| crystal | space group | functional | remark | bulk modulus [GPa] |
|---|---|---|---|---|
| rhombohedral ZnAlSbTe | R3m | DFT-PBEsol | - | 51 |
| BaCaH2O2At2 | Cm | DFT-PBEsol | - | 24 |
| orthorhombic ordered In₀.₈Ga₀.₂P₀.₆Sb₀.₄ | Imm2 | DFT-PBEsol | - | 57 |
| cubic Mg₂NiAg | Fm3̄m | DFT-PBEsol | - | 84 |
| tetragonal LiGaS₂ | I4̄2d | DFT-PBEsol | - | 47 |
| CaCd3F4Cl4 | Pm | rVV10 | - | 31 |
| tetragonal LaPdGeC | P4/nmm | DFT-PBEsol | - | 120 |
| cubic InYScAl | F4̄3m | DFT (LDA) | - | 77 |
| orthorhombic ordered Cd₀.₂₅Hg₀.₇₅S₀.₂₅Se₀.₂₅Te₀.₅ | Amm2 | PET-OMAD-S (machine-learned potential) | - | 46 |
| trigonal Cd₃Sb₂ | P3̄m1 | DFT-PBEsol | - | 50 |
| LaCo2GeSi | I4mm | PET-OMat-S (machine-learned potential) | - | 107 |
| tetragonal ZrTi₂CuO | I4/mcm | SevenNet-l3i5 (machine-learned potential) | - | 148 |
| orthorhombic HfZr₂Ti₃Nb₃Ga₃ | Cmm2 | DFT-PBEsol | - | 129 |
| ScSn2TaO6 | Amm2 | DFT-r2SCAN | - | 108 |
| hexagonal LuIr₂Al₃ | P6/mmm | MACE-MPA-0 (machine-learned potential) | - | 137 |
| rhombohedral FrScSe₂ | R3̄m | DFT-PBEsol | - | 42 |
| orthorhombic Y₃ScAg₆ | Amm2 | DFT-PBEsol | - | 85 |
| monoclinic LaInSe₃ | P2₁/m | DFT-r2SCAN | - | 39 |
| cubic ordered Y₃Al₀.₅Ga₀.₅N | Fm3̄m | DFT-HSE06 | - | 94 |
| tetragonal MoCu₂Ag | P4/mmm | DFT-PBEsol | - | 177 |
| tetragonal NaAlS₂ | I4̄2d | PET-OMAD-S (machine-learned potential) | - | 34 |
| Li4In3Ga | P4/mmm | PET-OMat-S (machine-learned potential) | doubtful: it relaxed to a cell whose proportions differ from the given one's by over 8% | 31 |
| Cd2HgZn3O6 | P3m1 | MACE-MPA-0 (machine-learned potential) | - | 104 |
| tetragonal Cs₂PbCl₂At₂ | I4/mmm | PET-MAD-S 1.6 (machine-learned potential) | - | 14 |